First-principles data

GW (G0W0@PBEsol) gives Be2Cd3SSe4 (space group I-4m2) (-1.5% biaxial strain in the (001) plane) a calculated lowest direct band-gap energy E_dir of 1.743 eV. LDA predicts that Ga₂AlB₂N₅ (space group R3m) has a calculated lowest direct band-gap energy E_dir of 3.552 eV. r2SCAN+D3(BJ) gives Sn₃Zr₂SSe₉ (space group P3m1) a calculated lowest direct band-gap energy E_dir of 1.166 eV. r²SCAN predicts that Cs₂SCl₂Br₄ (space group I4/mmm) has a calculated lowest direct band-gap energy E_dir of 2.088 eV.